Computed values

When TaWB2 in P63/mmc is calculated with DFT-r2SCAN, the shear modulus is 66 GPa and the Young's modulus is 183 GPa.
We ran r2SCAN+rVV10 on hexagonal PdNiAs in P-62m and found that its energy of formation is -0.33 eV/atom.
When tetragonal In2PtTe4 in I4/m is calculated with DFT-r2SCAN, the net moment is 0.00 μB/atom.
When triclinic sodium tricyanomethanide (NaC4N3) in P-1 is calculated with DFT-r2SCAN, the density is 1.51 g/cm³, the energy above competing phases is 304 meV/atom and the cohesive energy is 5.62 eV/atom.
When LiBeN in F-43m is calculated with DFT-r2SCAN, the energy of formation is -0.83 eV/atom.
When trigonal IrPdLiF6 in P-31c is calculated with DFT-r2SCAN, the energy of formation is -1.89 eV/atom.
We ran DFT-r2SCAN on monoclinic OsCrO4 in P2/c and found that its energy of formation is -1.66 eV/atom.
We ran G0W0@r2SCAN on hexagonal ScCaCs2I6 in P-6m2 (start: r²SCAN) and found that its least direct gap by G0W0 from r2SCAN is 1.49 eV.
We ran DFT-r2SCAN on hexagonal Cu4NaSe4 in P63/mmc and found that its density is 5.58 g/cm³, its energy above competing phases is 8 meV/atom, its cohesive energy is 3.36 eV/atom and its states at Fermi level is 0.27 per eV per atom.
We ran r2SCAN+rVV10 on Ca3Tl in Fm-3m and found that its energy of formation is -0.21 eV/atom.
We ran DFT-r2SCAN on tetragonal CuRhTi3 in I4mm and found that its volume is 15.0 Å³/atom.
We ran r2SCAN+rVV10 on orthorhombic potassium tritelluride (K2Te3) in Pnma and found that its energy given off on taking up O2 is 3.86 eV per molecule and its mass that the first step takes up as O2 is 5.2 %.